1. hydroxylated m-HfO2(-111) surface (coverages in nm⁻²: terminal OH 2.3, bridging OH 2.3, H2O 2.3), band of the wag of OH2 bonded to Hf (mixed with the rock of OH2 bonded to Hf; bend of OH bonded to two Hf; the lower in wavenumber of 2 such; one mode per cell), 1.3 nm² supercell: r2SCAN+rVV10 (remark: such values missed their lab check in r2SCAN+rVV10) harmonic vibrational wavenumber ν̃ 723 cm^-1, ω_harm (D in place of H) 533 cm^-1
2. amorphous multicomponent oxide with In, Ga and Zn cations in a mole ratio of 10:1:1, O atom (neighbours Ga at 1.90 Å (which has 4 O), In at 2.09 Å (5 O), In at 2.29 Å (6 O), In at 2.29 Å (4 O); 2.69 Å from the defect) at an O vacancy (charge 0; the missing O was bonded to 3 In; nearest metals In at 2.0 Å, In at 2.1 Å, In at 2.3 Å, In at 2.9 Å and Zn at 3.2 Å): r2SCAN with half a core hole (remark: such values missed their lab check; a learned potential made the glass; it may ionize in a larger cell) change in oxygen K-edge X-ray absorption onset energy from that of the same atom without the defect -1.02 eV, O K-edge XANES centroid shift (same atom, with defect minus without) -0.44 eV
3. SiH2(NEt2)2 adsorbed on Si(100)-(2×1), with one OH and one H on each dimer, and every OH on the same side of the row, molecularly adsorbed at 0.42 per nm²: r2SCAN+rVV10 q_ads (Bader, net) 0.05 e, vacuum level shift upon adsorption -0.09 eV
4. InGaZnO4 (R3m) with Ti on 6.25% of the Zn sites (7.7×10²⁰ cm⁻³), crystal with Ga and Zn in separate layers, periodic array of neutral dopants, at the undoped r2SCAN lattice: r2SCAN meta-GGA (remark: not checked against measurements) mean Δa/a_0 (free cell) 0.260 %, Δc/c upon cell relaxation 0.341 %, in-plane lattice strain (⊥ c) on relaxing the cell 0.220 %, linear lattice strain per unit dopant concentration 3.39 Å^3, computed lattice-strain contribution to the doping-induced band gap change -0.032 eV
5. a-InGaZnO4 (cooling rate 3 K/ps), 14 O atoms (those within 4 Å of the defect) at an O vacancy (charge +2; the missing O was bonded to 2 In, 1 Ga and 1 Zn; nearest metals Zn at 2.0 Å, In at 2.4 Å, Ga at 2.6 Å, In at 2.8 Å and Zn at 3.2 Å): r2SCAN meta-GGA (remark: not checked against measurements; a learned potential made the glass; without the cell's charged background, about 0.2 eV higher per unit of positive charge) initial-state ⟨E_B(defect) − E_B(no defect)⟩ for the O 1s level of the same atoms 0.23 eV
6. a-SiO2 with an OH site density of 4.1 sites/nm², H2 adsorbed on a full inhibitor layer of HCOOH (bound by HCOOH + OH* → CHO2* + H2O; 4.1 per nm²), 1.45 nm² surface unit cell: r2SCAN+rVV10 (remark: this method missed its lab check on layers' densities and losses; one patch of a glass that a learned potential made; the slab has a lower form) E_ads of the molecule (negative = bound) -0.08 eV
7. m-ZrO2, (O_i + Ge_Zr) complex, charge -2, on the O site with 3 Zr at 2.05 to 2.16 Å, atom: Ge with 4 O at 1.80 to 1.84 Å, part of the defect: r2SCAN meta-GGA ground-state Bader charge of Ge 2.45 e
8. Si4O5N2 in the amorphous state, reaction Si-N + HF → Si-F + H-N of one molecule with one Si-N bond, one bond selected for low E_TS, r = 1.62 Å, CN(attacked Si) = 4 N, CN(leaving N) = 2 Si, θ(Si–N–Si) = 142°: r2SCAN+rVV10 (remark: barely checked against measurements; a learned potential made the glass; probably about 0.2 eV too low, to judge by coupled cluster on molecules; the attacked bond doesn't fully break) TS energy (relative to the isolated molecule and bare glass) -0.33 eV, E_act with respect to the molecule's most favorable state next to the bond 0.25 eV
9. amorphous In-Zn-O with In:Zn = 1:1, O atom (bonded to 3 In and 1 Zn at 2.11 to 2.45 Å), pristine structure from quench run 2: HSE06 on r2SCAN geometries (remark: such values missed their lab check; a learned potential made the glass; the sign means little, as η is near 1) C_Q(¹⁷O) 3.55 MHz
10. bond scission of adsorbed SiH(CH3)3 that gives Si(CH3)3* and H* on cobalt (0001): harmonic transition-state theory on RPBE//rev-vdW-DF2 (remark: the path may rise further; it probably has a faster way to split; only an estimate, as no saddle converged) log10 of the reverse rate constant in s⁻¹ at 300 °C, per site at unit coverages 2.7, log10 of the reactive sticking coefficient at 300 °C -11.6
11. Pt substituting for one Nb atom at a depth of 2.2 Å in Nb(110): BEEF-vdW on rescaled rev-vdW-DF2 geometries (remark: the same calculation in rev-vdW-DF2 missed its lab check on pure metals) formation energy of substitutional Pt on the Nb site (referenced to the elemental solids) -1.19 eV, solute segregation energy (zero at the corresponding site 4.6 Å deep, negative where this site is more stable) 0.58 eV
12. surface reaction MoOF4(ads) + Si(ads) → MoOF3(ads) + SiF(ads) on Mo(110): rev-vdW-DF2 (remark: this method missed its lab check; the saddle is mainly another motion than the bond's breaking) activation energy relative to the separately adsorbed reactants 0.44 eV